compound, space group, case, functional, remark, result
As1 Ga2 In5 Sb6, Cm, "lead substituting for gallium (PbGa) (next to 1 As and 3 Sb), 1 out of 6", r2SCAN, -, computed highest occupied to lowest unoccupied eigenvalue gap 0.000 eV
Cd3Hg3SeTe5, P3m1, -, SG4, -, computed highest occupied to lowest unoccupied eigenvalue gap 0.000 eV
Pb8Sn2S5Se5, P-1, "Ga substituting for Sn, 1 in 4", r2SCAN, -, computed highest occupied to lowest unoccupied eigenvalue gap 0.000 eV
wurtzite-stannite Cu₂ZnGeS₄, Pmn2₁, "iridium substituting for germanium (IrGe), 1 out of 4", mBEEF, -, computed highest occupied to lowest unoccupied eigenvalue gap 0.000 eV
Al7 As3 P2 Sb2, R3m, "neutral aluminum antisite on the arsenic site (AlAs) (site 1 of 3), 56-atom simulation cell", HSE06, -, computed highest occupied to lowest unoccupied eigenvalue gap 0.000 eV
ordered Sn₀.₄Ge₀.₂Si₀.₄, P1, "antimony substituting for tin (SbSn) (site 2 of 4), 1 out of 12", PBEsol, -, computed highest occupied to lowest unoccupied eigenvalue gap 0.000 eV
Sb4 Te3, R3̄m, "manganese substituting for antimony (MnSb) (site 4 of 4), 3.12% Mn doping", HSE06, "doubtful: the moment doesn't fit the electron count, so bands are partly filled on this k-mesh", computed highest occupied to lowest unoccupied eigenvalue gap 0.000 eV; total spin magnetic moment of the cell 4.518 μ_B; highest spin magnetic moment among all atomic sites 4.472 μ_B
Cl2 H8 Mn1 N4, C2/m, "neutral vacant chlorine site (VCl), 45-atom simulation cell", GW (G0W0@r2SCAN), -, computed highest occupied to lowest unoccupied eigenvalue gap 1.755 eV
chalcopyrite-type ZnGeP₂, -, "arsenic substituting for zinc (AsZn), 1 out of 8", r2SCAN, -, computed highest occupied to lowest unoccupied eigenvalue gap 0.000 eV
Ba2 Hf1 Se4, P2₁/m, "neutral vacant selenium site (VSe) (site 1 of 3), 28-atom simulation cell", ωB97X, -, computed highest occupied to lowest unoccupied eigenvalue gap 5.394 eV
Pb4 S4 Se1 Sn1, C2, -, PBEsol, doubtful: it relaxed to a cell whose proportions differ from the given one's by over 8%, computed highest occupied to lowest unoccupied eigenvalue gap 0.048 eV
ordered Hg₀.₅Zn₀.₅Se₀.₇₅Te₀.₂₅, P4̄m2, "neutral selenium antisite on the tellurium site (SeTe), 32-atom simulation cell", HSE06, -, computed highest occupied to lowest unoccupied eigenvalue gap 0.509 eV
ordered MoS₁.₅Se₀.₅, R3m, "neutral vacant molybdenum site (VMo) (site 4 of 4), 36-atom simulation cell", LDA, -, computed highest occupied to lowest unoccupied eigenvalue gap 0.000 eV
In5AlP3Sb3, Cm, "Te substituting for Sb (next to 4 In), 1 in 9", PBEsol, -, computed highest occupied to lowest unoccupied eigenvalue gap 0.000 eV
4H-ZnS, P63mc, "Sn substituting for S (site 1 of 2), 1 in 16", B3PW91, -, computed highest occupied to lowest unoccupied eigenvalue gap 0.000 eV
ordered Ta₀.₃₇₅Nb₀.₆₂₅P, Amm2, "molybdenum substituting for niobium (MoNb) (site 3 of 4), 1 out of 10", r2SCAN+SOC, -, computed highest occupied to lowest unoccupied eigenvalue gap 0.000 eV
Te5 Zr1, Cmcm, -, HSE06, -, computed highest occupied to lowest unoccupied eigenvalue gap 0.076 eV
Ca1 O6 Sr5, C2/m, "phosphorus substituting for oxygen (PO) (site 2 of 2), 1 out of 24", DD-RSH-CAM, -, computed highest occupied to lowest unoccupied eigenvalue gap 2.719 eV; total spin magnetic moment of the cell 1 μ_B; highest spin magnetic moment among all atomic sites 0.599 μ_B
trigonal Te, P3₁21, "neutral interstitial lithium (Liᵢ), 27-atom simulation cell", r2SCAN, -, computed highest occupied to lowest unoccupied eigenvalue gap 0.000 eV
ordered In₀.₅Ga₀.₅As₀.₅Sb₀.₅, P3m1, -, vdW-DF-C09, -, computed highest occupied to lowest unoccupied eigenvalue gap 0.000 eV
Al5 As3 Ga1 Sb3, Pm, "neutral vacant arsenic site (VAs) (site 2 of 3), 24-atom simulation cell", HSE06, "doubtful: the moment doesn't fit the electron count, so bands are partly filled on this k-mesh", computed highest occupied to lowest unoccupied eigenvalue gap 0.000 eV; total spin magnetic moment of the cell 0.750 μ_B; highest spin magnetic moment among all atomic sites 0.057 μ_B
Hf2 Mg2 Pt3, R3m, -, HSE06, -, computed highest occupied to lowest unoccupied eigenvalue gap 0.074 eV
La5 S8 Y3, R3̄m, "neutral vacant lanthanum site (VLa) (site 1 of 3), 32-atom simulation cell", r2SCAN, -, computed highest occupied to lowest unoccupied eigenvalue gap 0.000 eV
Cs1 Gd1 S2, P6₃/mmc, "bismuth substituting for sulfur (BiS), 1 out of 16", HSE06, -, computed highest occupied to lowest unoccupied eigenvalue gap 0.000 eV; highest spin magnetic moment among all atomic sites 6.864 μ_B